DFT results

Formula	Symmetry	Case	Theory	Result
orthorhombic Fe2ScLiP2	Pmn21, no. 31	double counting: fixed, kelvin: 600	PBEsol+DMFT at 600 K with a fixed double counting	magnetic-ion share of the DMFT DOS at the gap edge where that share is smaller (0 if gapless or if a wide band sets the gap) 0.0 %
perovskite rubidium cobalt fluoride	-	double counting: following, kelvin: 600	PBEsol+DMFT at 600 K	magnetic-ion share of the DMFT DOS at the gap edge where that share is smaller (0 if gapless or if a wide band sets the gap) 96 %; mean long-time local moment on cobalt in dynamical mean-field theory 2.9 μ_B
monoclinic molybdenum oxydichloride	C2/m, no. 12	double counting: following, kelvin: 600	PBEsol+DMFT at 600 K	magnetic-ion share of the DMFT DOS at the gap edge where that share is smaller (0 if gapless or if a wide band sets the gap) 0.0 %
Rb2Mn3O4	C2/c	-	PBEsol+DMFT at 600 K	magnetic-ion share of the DMFT DOS at the gap edge where that share is smaller (0 if gapless or if a wide band sets the gap) 0.0 %